Simulation summary

Task: estimate the r2SCAN + Landauer transport result for substitutional W (on Ti) at the (113) twin interface in Strukturbericht C54 TiSi2 (2.79 solute atoms per nm², with a the shortest axis and c the longest) (remark: this method missed its lab check on pure metals' clean boundaries; the solute hardly binds there; the solute's site lies off the boundary plane; may not be converged).
Answer: excess specific resistance relative to the clean boundary 0.38 fΩ m², area-normalized resistance 2.05 fΩ m², mean reflection coefficient for electrons 55.1 % and specific Landauer conductance (per unit area) 0.2692 ×10¹⁵ S/m²

Task: estimate the PBEsol + Landauer transport result for S on the Ni site at the Σ3 (111)[1-10] symmetric tilt grain boundary of CsCl-type NiAl (solute coverage 7.04 atoms/nm²) (remark: the same calculation in r2SCAN missed its lab check on pure metals' clean boundaries; the solute changed the boundary's structure; the solute may have parted the grains; may not be converged).
Answer: excess specific resistance relative to the clean boundary 3.98 fΩ m², area-normalized resistance 4.66 fΩ m², mean reflection coefficient for electrons 83.4 % and specific Landauer conductance (per unit area) 0.1792 ×10¹⁵ S/m²

Task: estimate the PBEsol + Landauer transport result for interstitial H at the θ-CuAl2 (101)[010] symmetric tilt grain boundary (solute coverage 4.34 atoms/nm²) (remark: the same calculation in r2SCAN missed its lab check on pure metals' clean boundaries; a lower structure of the clean boundary exists).
Answer: excess specific resistance relative to the clean boundary 0.257 fΩ m², area-normalized resistance 0.896 fΩ m², mean reflection coefficient for electrons 47.5 % and specific Landauer conductance (per unit area) 0.5308 ×10¹⁵ S/m²

Q: What does r2SCAN + Landauer transport give for Mn at the Σ = 9 (114)[1-10] symmetric tilt grain boundary in bcc Mo (occupying Mo lattice sites, 2.37 solutes per nm²) (remark: this method missed its lab check on pure metals' clean boundaries; what a magnetic solute adds depends strongly on the functional; the functionals differ on the solute's moment; may not be converged)?
A: The excess specific resistance relative to the clean boundary is -0.010 fΩ m², the area-normalized resistance is 0.881 fΩ m², the mean reflection coefficient for electrons is 52.0 % and the specific Landauer conductance (per unit area) is 0.5902 ×10¹⁵ S/m².

Q: What does LAK + Landauer transport give for Zn on the Al site at the Σ3 (112)[1-10] symmetric tilt grain boundary of CsCl-type RuAl (solute coverage 1.15 atoms/nm²) (remark: the same calculation in r2SCAN missed its lab check on pure metals' clean boundaries; may not be converged)?
A: The excess specific resistance relative to the clean boundary is 0.025 fΩ m², the area-normalized resistance is 0.722 fΩ m², the mean reflection coefficient for electrons is 49.6 % and the specific Landauer conductance (per unit area) is 0.6870 ×10¹⁵ S/m².

Q: What does r2SCAN + Landauer transport give for Cu substituting for Al at the Σ5 (210)[001] symmetric tilt grain boundary in L12 Al3Sc (solute coverage 2.68 atoms/nm²) (remark: this method missed its lab check on pure metals' clean boundaries; may not be converged)?
A: The excess specific resistance relative to the clean boundary is 0.63 fΩ m², the area-normalized resistance is 2.17 fΩ m², the mean reflection coefficient for electrons is 55.6 % and the specific Landauer conductance (per unit area) is 0.2560 ×10¹⁵ S/m².

Q: What does LAK + Landauer transport give for N at the (11-22)[1-100] symmetric tilt grain boundary in hcp Ru (solute in interstitial positions, 1.06 per nm² of boundary area) (remark: the same calculation in r2SCAN missed its lab check on pure metals' clean boundaries; may not be converged)?
A: The excess specific resistance relative to the clean boundary is 0.048 fΩ m², the area-normalized resistance is 0.441 fΩ m², the mean reflection coefficient for electrons is 42.6 % and the specific Landauer conductance (per unit area) is 0.9662 ×10¹⁵ S/m².

Task: estimate the r2SCAN + Landauer transport result for Mn at the Σ3 (111)[1-10] symmetric tilt grain boundary (coherent twin) in fcc Rh (substituting for Rh, 5.33 solute atoms per nm²) (remark: this method missed its lab check on pure metals' clean boundaries; what a magnetic solute adds depends strongly on the functional; may not be converged).
Answer: excess specific resistance relative to the clean boundary 0.256 fΩ m², area-normalized resistance 0.330 fΩ m², mean reflection coefficient for electrons 42.3 % and specific Landauer conductance (per unit area) 1.281 ×10¹⁵ S/m²